Calculated properties

FeCo₅(112̄0) surface in P6̄m2, No. 187, 7.4 Å film by MACE-MPA-0 (machine-learned potential) => surface energy γ 2.51 J/m^2
BiPd(112̄0) surface in P6₃/mmc, No. 194, 4.3 Å film by GGA-PBEsol => surface energy γ 0.68 J/m^2
Mg₃Zn₂O₅(100) surface in C2/m, No. 12, 4.4 Å film by rigid-ion Morse (force field) => surface energy γ 2.91 J/m^2
wurtzite HgTe(112̄0) surface in P6₃mc, No. 186, 4.6 Å film by GGA-PBEsol => surface energy γ 0.13 J/m^2
IrPtGeSi(110) surface in Pmc2₁, No. 26, 9.3 Å film by GGA-PBEsol => surface energy γ 1.61 J/m^2
3C-Ag(111) surface, 7.2 Å film by MACE-MPA-0 (machine-learned potential) => surface energy γ 0.70 J/m^2; vs experiment: Ag (Fm-3m): mean surface energy 1.14 J/m² (crystal-vapor)
Al₄P₃As(112̄0) surface in R3m, No. 160, 7.9 Å film by PBE+D3 (remark: doubtful: it includes the strain energy of another functional's geometry) => surface energy γ 1.02 J/m^2
HfZr(112̄0) surface in P6̄m2, No. 187, 6.3 Å film by GGA-PBEsol => surface energy γ 1.95 J/m^2
WMo(010) surface in Cmmm, No. 65, 11.2 Å film by PET-OMAD-S (machine-learned potential) => surface energy γ 3.25 J/m^2
TaNbO5 in Pmn21, (100) surface, 9.5 Å film by GGA-PBEsol (remark: doubtful: it includes the strain energy of another functional's geometry) => surface energy γ 0.83 J/m^2
VNbS₄(010) surface in Cmmm, No. 65, 16.6 Å film by PET-OMat-S (machine-learned potential) => surface energy γ 0.15 J/m^2
Hg₂Zn₃S₄Se(112̄0) surface in R3m, No. 160, 4.0 Å film by r²SCAN => surface energy γ 0.26 J/m^2
HfNi₂Si₂(100) surface in I4/mmm, No. 139, 7.4 Å film by WC (remark: doubtful: it includes the strain energy of another functional's geometry) => surface energy γ 2.48 J/m^2
C40 TaSi2 in P6222, (0001) surface, 6.6 Å film by SevenNet-0 (machine-learned potential) => surface energy γ 1.65 J/m^2
Al₃Zn(111) surface in Pm3̄m, No. 221, 11.6 Å film by PET-MAD-S 1.6 (machine-learned potential) => surface energy γ 0.90 J/m^2
Na₃LiI₄(101̄0) surface in R3̄m, No. 166, 3.9 Å film by GGA-PBE => surface energy γ 0.17 J/m^2
Ni₃In₂Bi₂(001) surface in C2/m, No. 12, 10.2 Å film by SevenNet-0 (machine-learned potential) => surface energy γ 0.56 J/m^2
Ti₂AlN(112̄0) surface in P6₃/mmc, No. 194, 7.4 Å film by GGA-PBEsol => surface energy γ 2.50 J/m^2
Sc₃In₂N₅(100) surface in C2/m, No. 12, 18.4 Å film by LDA (remark: doubtful: it includes the strain energy of another functional's geometry) => surface energy γ 2.57 J/m^2
Si2CGe in P3m1, (11-20) surface, 5.2 Å film by GGA-PBE => surface energy γ 0.55 J/m^2
Nb₅CN₄(110) surface in I4/m, No. 87, 9.9 Å film by GGA-PBEsol => surface energy γ 1.84 J/m^2
HfZrN₂(010) surface in C2/m, No. 12, 6.4 Å film by GGA-PBEsol => surface energy γ 3.02 J/m^2
GaBP₂(112̄0) surface in R3m, No. 160, 3.5 Å film by r²SCAN => surface energy γ 0.55 J/m^2
MgCd3S4 in P21/m, (010) surface, 5.7 Å film by GGA-PBEsol => surface energy γ 0.89 J/m^2
tetragonal SiS2 in I-42d, (110) surface, 12.0 Å film by PBE+D3(BJ) (remark: doubtful: it includes the strain energy of another functional's geometry) => surface energy γ 0.75 J/m^2
MgZnO₂(112̄0) surface in P3m1, No. 156, 9.8 Å film by GGA-PBE (remark: doubtful: it includes the strain energy of another functional's geometry) => surface energy γ 1.30 J/m^2
delta-HfN(001) surface, 6.8 Å film by SevenNet-0 (machine-learned potential) => surface energy γ 1.33 J/m^2
Nb₂C(112̄0) surface in P3̄m1, No. 164, 7.8 Å film by GGA-PBEsol => surface energy γ 3.26 J/m^2
Ti₂CO(101̄0) surface in R3̄m, No. 166, 5.2 Å film by MACE-MPA-0 (machine-learned potential) => surface energy γ 2.94 J/m^2
bcc Mo(110) surface, 15.7 Å film by r²SCAN (remark: doubtful: it includes the strain energy of another functional's geometry) => surface energy γ 3.06 J/m^2; vs experiment: Mo (Im-3m): mean surface energy 1.96 J/m² (solid at melting point)
Al₄N₃P(112̄0) surface in P3m1, No. 156, 8.2 Å film by GGA-PBEsol => surface energy γ 1.02 J/m^2
HfGeO₄(100) surface in Cmmm, No. 65, 12.9 Å film by r²SCAN => surface energy γ 1.11 J/m^2